First-principles data

Within DFT-r2SCAN, orthorhombic distrontium silicate in Fddd is found to have a root-mean-square displacement of oxygen atoms along a at 298 K of 0.105 Å, a u_rms(O) along b at 298 K of 0.112 Å and a root-mean-square displacement of oxygen along the c axis at 298 K of 0.100 Å.
Within DFT-r2SCAN, monoclinic PdGaTeO6 in C2/c is found to have a root-mean-square displacement of palladium atoms along a at 298 K of 0.056 Å, a u_rms(Pd) along b at 298 K of 0.056 Å, a root-mean-square displacement of palladium along the c axis at 298 K of 0.058 Å, a root-mean-square displacement of gallium atoms along a at 298 K of 0.061 Å, a u_rms(Ga) along b at 298 K of 0.058 Å and a root-mean-square displacement of gallium along the c axis at 298 K of 0.079 Å.